Al2O3, primary knock-on aluminum atom, structure: corundum, PKA coordination: 6 O, cell: 190 atoms, temperature: 0 K, recoil angle to a bond axis: ~3° (away from that neighbor), angle from head-on to a bonded neighbor: 14°, angle to c axis: 61°, impact parameter: 0.5 Å (O atom 1.9 Å ahead), recoil energy: 29.7 eV, one trajectory
functional: r2SCAN molecular dynamics
recoil atom displacement after 3.92 fs: 0.56 Å
recoil atom displacement after 4.76 fs: 0.67 Å
recoil atom displacement after 7.77 fs: 0.98 Å
recoil atom displacement after 10.79 fs: 1.15 Å
recoil atom displacement after 16.36 fs: 1.36 Å
recoil atom displacement after 25.21 fs: 1.62 Å

atomic C adsorbed on Ru(0001) precovered with 9.8 CO per nm², 1.02 nm² cell
functional: RPBE//rev-vdW-DF2
remark: the same calculation in rev-vdW-DF2 missed its lab check on clean surfaces
formation energy referenced to gas-phase CH4 and H2: 2.17 eV
adsorption energy penalty vs. the clean surface (positive = weaker binding): 0.72 eV

otherwise Br-covered Si(001)-2×1, reaction Ge2H6(g) → GeH3* + GeH3* (dissociative adsorption) at the two atoms of one dimer (bare Si and bare Si), 2.36 nm² cell
functional: transition-state theory on HSE06-D3(BJ)//r2SCAN+rVV10 with a ωB97M-V cluster correction
remark: r2SCAN+rVV10 missed its lab check on barriers; a lower path may exist
log10 k_ads→TS (k in s⁻¹) at 800 °C: 9.4
log10 k_ads→TS (k in s⁻¹) at 1000 °C: 9.9

Al/Ni-terminated NiAl(110) with one Ni atom 4.2 Å below the surface replaced by Si
functional: r2SCAN+rVV10 on rescaled rev-vdW-DF2 geometries
remark: the same calculation in rev-vdW-DF2 missed its lab check on pure metals
Si_Ni defect formation energy (μ_Si from solid Si, μ_Ni from ferromagnetic bulk Ni): 2.22 eV

free-standing (110) slab of tetragonal (P42/nmc) Hf0.5Zr0.5O2 with 6 cation layers, Miller indices referred to a 3.6 × 3.6 × 5.2 Å cell, alternating Hf and Zr planes, 1 HCl adsorbed per 26 Å² cell on each surface
functional: one-shot HSE06 on r2SCAN+rVV10 orbitals and geometries
remark: not checked against measurements; it may have no barrier to the lower form; sensitive to the arrangement of H; only metastable; the k-mesh can miss a band edge
mean electron affinity χ of the two faces, referenced to the bulk conduction band minimum: 2.45 eV

SiH2F2(a) → SiHF2(a) + H(a) on NiSi(111)-Ni/Si
functional: rev-vdW-DF2
remark: this method missed its lab check
forward activation barrier from the adsorbed reactant: 0.20 eV
transition-state energy relative to the gas-phase reactant: -0.07 eV

monolayer penta-PdSe2 (free-standing) containing Ni_Pd
functional: HSE06
remark: a hybrid suits the metal reservoir poorly; a lower bound, as the guest's own compounds aren't counted; not checked against measurements
neutral defect formation energy (Se-rich, Ni from fcc Ni): -0.93 eV
neutral defect formation energy (Pd-rich, Ni from fcc Ni): 0.37 eV

gas-phase dissociation ZrF4(NMe3) → ZrF4 + NMe3
functional: B2GP-PLYP-D3(BJ)//ωB97X-D3(BJ)
remark: not checked against measurements
ΔE_diss(0 K): 1.25 eV

wurtzite GaN (P63mc), F on N's site, charge +2, no free-carrier scattering, 1e20 defects/cm³
functional: r2SCAN + T-matrix and Boltzmann transport
remark: this method missed its lab check on dopants that give free carriers
mean phonon-defect scattering rate at 1 THz (mass perturbation only): 0.00022 ns⁻¹
mean phonon-defect scattering rate at 1.5 THz (mass perturbation only): 0.0011 ns⁻¹
mean phonon-defect scattering rate at 2 THz (mass perturbation only): 0.0035 ns⁻¹
mean phonon-defect scattering rate at 3 THz (mass perturbation only): 0.018 ns⁻¹
mean phonon-defect scattering rate at 4 THz (mass perturbation only): 0.072 ns⁻¹
mean phonon-defect scattering rate at 6 THz (mass perturbation only): 0.11 ns⁻¹

the gas-phase ligand exchange SiF4 + SiH2Cl2 → SiClF3 + SiH2ClF
functional: ωB97M-V//ωB97X-D3(BJ)
remark: not checked against measurements
molar reaction enthalpy ΔrH at T = 298 K: 9.0 kJ mol⁻¹
Gibbs free energy of reaction at 100 °C and 1 bar: 2.5 kJ mol⁻¹
Gibbs free energy of reaction at 200 °C and 1 bar: 0.8 kJ mol⁻¹
Gibbs free energy of reaction at 300 °C and 1 bar: -1.0 kJ mol⁻¹
Gibbs free energy of reaction at 400 °C and 1 bar: -2.7 kJ mol⁻¹

α-quartz SiO2 (No. 154), V_Si-F_O associate, charge 0, spin 1/2, about C1 symmetry, nucleus: O with 1 O at 1.45 Å and 1 Si at 1.69 Å, 2.81 Å from the atom with the most spin
functional: HSE06
¹⁷O A_iso: -7.57 MHz
anisotropic ¹⁷O hyperfine coupling constant b (A∥ = a + 2b): -2.21 MHz
oxygen-17 quadrupole coupling constant (QCC): -19.5 MHz
η_EFG: 0.35
site spin magnetisation (Voronoi-cell integration): 0.012 electrons
spin-up minus spin-down s occupation in the atom's PAW sphere: 0.001 electrons

amorphous In-Ga-Zn oxide (In:Ga:Zn = 2:2:1), O atom (bonded to 3 In and 1 Ga at 1.85 to 2.42 Å), defect-free, quenched sample 8
functional: LAK on r2SCAN geometries
remark: such values missed their lab check; a learned potential made the glass; the sign means little, as η is near 1
¹⁷O C_Q: -1.99 MHz

Mo(NH2)Cl2* decomposition to Mo(NH2)Cl* + Cl* over Mo/N-terminated β-Mo2N(001)
functional: harmonic transition-state theory on rev-vdW-DF2
remark: this method missed its lab check on barriers; the program warned about an electronic state
log10 of the backward rate constant in site⁻¹ s⁻¹ at 300 °C and unit coverages: 10.1

amorphous InGaZnO4 of low density (5.53 g/cm³), O atom (bonded to 1 In, 1 Ga and 1 Zn; 2.70 Å from the defect) at an O vacancy (charge +2; the missing O was bonded to 2 In, 1 Ga and 1 Zn; nearest metals Ga at 2.2 Å, In at 2.3 Å, In at 2.6 Å, Zn at 3.7 Å and Zn at 3.7 Å)
functional: LAK on r2SCAN geometries
remark: such values missed their lab check; a learned potential made the glass; includes a lasting rearrangement of the glass
¹⁷O C_Q: 5.09 MHz

pristine (101) face of TiO2 in the anatase structure, ordered monolayer of the carboxylic acid C12H24O2 (R-COOH → RCOO* + H*, R = undecyl, H* on a surface anion), grafting density 3.45 molecules/nm², 2 per simulation cell
functional: BEEF-vdW on rev-vdW-DF2 geometries
remark: not checked against measurements
per-molecule reaction energy ΔEr (from the uncoated surface and gaseous reactant, ΔEr < 0 favorable): -1.58 eV

[In(H2O)6]^3+ + C2H3N3 <=> [In(C2H3N3)(H2O)5]^3+ + H2O (aqueous), ligand, in any protonation state: 1,2,3-triazole
functional: PBE0-D3(BJ)/SMD//B3LYP-D4 with 12 explicit outer waters
remark: the same calculation in ωB97M-V/SMD missed its lab check; the method's mean absolute error on like measurements is 2.2 log units
log K for binding at 25 °C: 3.2

amorphous ternary oxide containing indium and zinc in a mole ratio of 1 to 3, O atom (bonded to 4 Zn; 3.86 Å from the defect) at interstitial H (charge -1; as a hydroxyl; nearest metals Zn at 2.2 Å, In at 2.4 Å, Zn at 2.5 Å, In at 2.6 Å and Zn at 2.6 Å)
functional: r²SCAN
remark: such values missed their lab check; a learned potential made the glass; it may ionize in a larger cell; metals trap two of the electrons, and in HSE06 such forms are almost never as stable as charge +1; includes a lasting rearrangement of the glass
¹⁷O C_Q: 2.74 MHz
quadrupolar asymmetry: 0.41

short-circuited TiN(111)/Pca2_1-Hf0.5Zr0.5O2(001)/TiN(111) heterostructure with each electrode terminated by its Ti plane, 8 cation planes thick, ordered alloy, rock-salt TiN strained to fit the film, abrupt single-domain model, polarization counted from cubic fluorite, with 1 O removed for each outermost cation at its top interface, polarized away from the top interface
functional: RPBE on r2SCAN+rVV10 geometries
remark: not checked against measurements; the film became distorted at an interface; the reference film became distorted at an interface
top-contact Schottky barrier for electrons minus that of the stoichiometric contact: 0.20 eV

freestanding (001)-oriented HfO2 thin film 4 cation layers thick, cut from the ferroelectric orthorhombic Pca2_1 phase, polar axis along c, bare slab, optimized in-plane lattice constants, areas and face labels from the as-cut cell and its polarization
functional: one-shot HSE06 on r2SCAN+rVV10 orbitals and geometries
remark: not checked against measurements
ΔE_bulk of the parent phase relative to the m-phase (P21/c): 71.9 meV per cation

β-Si3N4 (0001) slab with 6.0 surface NH2 and 6.0 surface NH per square nanometer, etch step (*N)2SiF2 + HF(g) + NH3(g) → (*N)SiF3 + *NH + NH3(g) (HF breaking the Si-N back bond, with NH3 as the proton's relay; once the site has reacted with 1 HF; the site also has a dative bond to *NH2), periodic surface cell, 1.50 nm² in area
functional: transition-state theory on HSE06-D3(BJ)//r2SCAN+rVV10
remark: r2SCAN+rVV10 missed its lab check on barriers
log10 k_ads→TS (s⁻¹) at 25 °C, adsorbed state as reactant: -15.2
log10 k_ads→TS (s⁻¹) at 250 °C, adsorbed state as reactant: -3.4
log10 k_ads→TS (s⁻¹) at 600 °C, adsorbed state as reactant: 2.8

aqueous conversion of [Hg(NH3)3(H2O)2]²⁺ (trigonal bipyramidal, singlet) to [Hg(NH3)3(H2O)]²⁺ (tetrahedral, singlet), equation balanced using liquid H2O
functional: LC-ωPBE-D3(BJ)/SMD//B3LYP-D4 with no outer waters
remark: not checked against measurements
standard ΔG at 25 °C: -8.0 kJ mol⁻¹

the gas-phase dissociative ionization e⁻ + GaCpMe2 → GaMe2⁺ + Cp + 2 e⁻
functional: PBE0-D3(BJ)//ωB97X-D3(BJ)
remark: not checked against measurements
thermochemical onset at 0 K: 8.80 eV

polar orthorhombic (Pca21) HfO2 with Ba on 3.12% of the cation sites and compensating vacancies on 1.56% of the O sites, (111) film at -3% biaxial strain, one quasi-random Hf31BaO63 cell
functional: r2SCAN+rVV10
Ba effective coordination number: 6.8
mean Ba bond length: 2.563 Å
Hf effective coordination number: 6.6
mean Hf bond length: 2.107 Å
O effective coordination number: 3.3
mean O bond length: 2.107 Å

formation of the CF3CHCHCF2⁺/F⁻ ion pair in electron collisions with free CF3CH=CHCF3 molecules, parent molecule: (E)-1,1,1,4,4,4-hexafluoro-2-butene
functional: ωB97M-V//ωB97X-D3(BJ)
remark: not checked against measurements
thermochemical onset at 0 K: 9.66 eV